{"formula": "La2FeAlO6(11-20)", "sg": "R-3", "case": "8.3 Å film", "xc": "DFT-PBE", "remark": "not the ground state", "net spin moment [μB/atom]": 0.50}
{"formula": "FeNiB2", "sg": "Amm2", "xc": "DFT-PBEsol", "net spin moment [μB/atom]": 0.23}
{"formula": "fcc Ni", "xc": "DFT-r2SCAN", "net spin moment [μB/atom]": 0.72, "lab value": "saturation moment per atom = 0.61 μB (fcc, 0 K)"}
{"formula": "MgGdGa", "sg": "P-62m", "case": "(10-10) surface, 18.8 Å film", "xc": "DFT-r2SCAN", "net spin moment [μB/atom]": 2.47}
{"formula": "beta-Co(001)", "case": "8.7 Å film", "xc": "DFT-PBEsol", "net spin moment [μB/atom]": 1.73}
{"formula": "MnZn(110)", "sg": "Pm-3m", "case": "17.0 Å film", "xc": "DFT (LDA)", "remark": "not the ground state", "net spin moment [μB/atom]": 1.41}
{"formula": "MnFeCo(100)", "sg": "Fmm2", "case": "4.1 Å film", "xc": "DFT-PBE", "net spin moment [μB/atom]": 2.24}
{"formula": "CrGeTe2(001)", "sg": "Pnnm", "case": "4.1 Å film", "xc": "DFT-PBE", "net spin moment [μB/atom]": 1.00}
{"formula": "FeCoNi(001)", "sg": "P2/m", "case": "12.2 Å film", "xc": "vdW-DF", "net spin moment [μB/atom]": 1.69}
{"formula": "L21 MnRh2Sn", "xc": "DFT-r2SCAN", "net spin moment [μB/atom]": 1.26, "lab value": "saturation moment per atom = 0.775 μB (L21, spontaneous magnetisation at 4.2 or 5 K)"}
{"formula": "Fe3Ni2(110)", "sg": "C2/m", "case": "11.3 Å film", "xc": "DFT-PBEsol", "net spin moment [μB/atom]": 1.76}
{"formula": "NbMnGe4", "sg": "C2/m", "case": "(100) surface, 16.8 Å film", "xc": "DFT-PBE", "net spin moment [μB/atom]": 0.31}
{"formula": "Fe3Co2Ni(110)", "sg": "P4/mmm", "case": "6.1 Å film", "xc": "DFT-PBE", "net spin moment [μB/atom]": 2.16}
{"formula": "ilmenite NiTiO3", "sg": "R-3", "case": "(0001) surface, 4.5 Å film", "xc": "DFT-PBE", "remark": "not the ground state", "net spin moment [μB/atom]": 0.40}
{"formula": "HfMn3Fe3Ge6", "sg": "P2", "xc": "DFT (LDA)", "net spin moment [μB/atom]": 0.67}
{"formula": "MnCo3(110)", "sg": "Pmmm", "case": "8.1 Å film", "xc": "DFT-r2SCAN", "net spin moment [μB/atom]": 2.26}
{"formula": "FeBC", "sg": "P63mc", "case": "(10-10) surface, 4.7 Å film", "xc": "DFT-PBE", "remark": "doubtful: the cells may differ in a second way, such as a distortion that only some of them made, so their differences needn't come from the stated change", "net spin moment [μB/atom]": 0.86}
{"formula": "MnFeNi2(110)", "sg": "P4mm", "case": "5.2 Å film", "xc": "DFT-PBE", "net spin moment [μB/atom]": 1.95}
{"formula": "NbMnP", "sg": "Pnma", "xc": "DFT-PBEsol", "net spin moment [μB/atom]": 0.31}
{"formula": "hematite (Fe2O3)", "case": "(0001) face, 8.8 Å film", "xc": "DFT-r2SCAN", "remark": "doubtful: the cells may be in different spin or electronic states, so their differences needn't come from the stated change", "net spin moment [μB/atom]": 1.60}
{"formula": "MnGeCl6", "sg": "R3", "case": "sheet, 2 layers", "xc": "rev-vdW-DF2", "net spin moment [μB/atom]": 0.62}
{"formula": "MnCoS2", "sg": "R-3m", "case": "(11-20) surface, 6.8 Å film", "xc": "DFT-PBEsol", "remark": "doubtful", "net spin moment [μB/atom]": 0.50}
{"formula": "alpha-MnTe", "sg": "P63/mmc", "case": "(10-10) surface, 7.3 Å film", "xc": "DFT (LDA)", "remark": "not the ground state", "net spin moment [μB/atom]": 2.03}
{"formula": "PtPd2Ni", "sg": "R3m", "xc": "DFT (LDA)", "remark": "doubtful", "net spin moment [μB/atom]": 0.23}
{"formula": "L12 VPt3", "xc": "DFT (LDA)", "net spin moment [μB/atom]": 0.30, "lab value": "saturation moment per atom = 0.0253 μB (Cu3Au type, atomically ordered)"}
{"formula": "AgCoGaO3", "sg": "Pmn21", "xc": "r2SCAN+rVV10", "net spin moment [μB/atom]": 0.51}
{"formula": "YTiSi", "sg": "P4/nmm", "case": "(100) surface, 4.0 Å film", "xc": "DFT-r2SCAN", "remark": "doubtful", "net spin moment [μB/atom]": 0.49}
{"formula": "CoCu", "sg": "P-6m2", "xc": "DFT-PBEsol", "net spin moment [μB/atom]": 0.79}
{"formula": "TiNbCoRu", "sg": "Imma", "xc": "DFT-PBE", "net spin moment [μB/atom]": 0.38}
{"formula": "Ba2SbVO6", "sg": "Fm-3m", "xc": "DFT-PBEsol", "net spin moment [μB/atom]": 0.20}
{"formula": "CoNiF4(010)", "sg": "Cmmm", "case": "10.0 Å film", "xc": "DFT-PBE", "net spin moment [μB/atom]": 0.83}
{"formula": "L12 Fe3Pt", "sg": "Pm-3m", "case": "(111) surface, 8.6 Å film", "xc": "revPBE", "net spin moment [μB/atom]": 2.21}